Calculated properties

K2Cs4SbP in P-6m2 by SCAN → mean electron mass 0.20 electron masses
VAu3S3Te in R3m by hybrid DFT (HSE06) (remark: doubtful) → mean electron mass 1.81 electron masses
C2H9N11O8 in C2/c, at 1 GPa by r2SCAN+D3(BJ) (remark: doubtful: two programs disagree under rVV10) → mean electron mass 5.42 electron masses
cadmium metastannate in R-3, at 10 GPa by vdW-DF2 → mean electron mass 0.16 electron masses
HP1-silicon disulfide in P21/c, -2.4% [001] uniaxial strain by vdW-DF-C09 → mean electron mass 0.52 electron masses
C3Br5AuClN in P21/m by HSE06+D3 (remark: doubtful: the cell's symmetry or starting geometry may have kept it from a lower structure) → mean electron mass 1.49 electron masses
carbon disulfide in P42/mnm, at 2 GPa by LDA+SOC → mean electron mass 0.79 electron masses
C6H9TlF3NO in P21/c by HSE06+D3(BJ) (remark: doubtful) → mean electron mass 7.69 electron masses
α-Bi2O3 in P21/c, +2% uniaxial strain along [100], other dimensions held by DFT (r2SCAN) → mean electron mass 0.86 electron masses
CdBiAsO5 in P-1, +3% biaxial strain in the (001) plane by DFT-LDA → mean electron mass 1.25 electron masses
carbon dioxide in Pa-3, at 2 GPa by r2SCAN+D3(BJ) → mean electron mass 0.73 electron masses
TaMg2N3 in C2/c, +1.5% [010] uniaxial strain by mBEEF → mean electron mass 0.64 electron masses
Ga2K2As3 in P21/c, +2.25% [100] uniaxial strain by DFT-LDA → mean electron mass 0.12 electron masses
calcium thioaluminate in I422 by DFT (PBEsol) → mean electron mass 0.48 electron masses
Sn4Ga3AlO14 in P1, lattice parameters set to AlGa3Ge4O14 values by DFT (r2SCAN) (remark: doubtful: a control may not isolate what it is meant to, or may not be quite as described) → mean electron mass 0.28 electron masses
TlHgSbBr6 in P312 by hybrid DFT (HSE06) → mean electron mass 1.13 electron masses
tricalcium aluminate in I4/mmm by mBEEF → mean electron mass 0.65 electron masses
Ga2B6N5P3 in P3m1 by DFT (r2SCAN) → mean electron mass 0.39 electron masses
LiGeBiTe3 in P3m1 by DFT-LDA (remark: doubtful) → mean electron mass 0.24 electron masses
Ag2AlBO4 in I-4 by AK13 → mean electron mass 0.45 electron masses
TlRhVLi in F-43m by DFT-LDA → mean electron mass 0.58 electron masses
VNbZnO6 in Cm, +1% [100] uniaxial strain by DFT (r2SCAN) (remark: doubtful) → mean electron mass 2.41 electron masses
CdGa4Sb4Se in Cm by hybrid DFT (HSE06) → mean electron mass 0.04 electron masses
C7H11NO4 in P21, at 4 GPa by DFT-LDA (remark: doubtful) → mean electron mass 3.88 electron masses
MnTeO3 in P21/c by DFT (r2SCAN) (remark: not the ground state; doubtful) → mean electron mass 1.13 electron masses
In2AlN3 in P3m1, +1% uniaxial strain along [0001] by LAK → mean electron mass 0.13 electron masses
C2I4O2Pt2 in C2/c, at 1 GPa by HSE06+D3(BJ) (remark: doubtful) → mean electron mass 1.33 electron masses
AgK5As2 in R-3m, lattice parameters set to Rb5AgAs2 values by hybrid DFT (HSE06) → mean electron mass 0.17 electron masses
C2As2F12N2Te4 in P21/c, at 3 GPa by HISS (remark: doubtful) → mean electron mass 1.52 electron masses
C13H12N2O2 in P-1, ε_biax = +2.4% in the (001) plane by HSE06+D3 → mean electron mass 7.69 electron masses
ferroelectric lithium tantalate in R3c by DFT (PBEsol) (remark: doubtful) → mean electron mass 0.94 electron masses
kyanite (Al2SiO5) by r2SCAN+D4 → mean electron mass 0.42 electron masses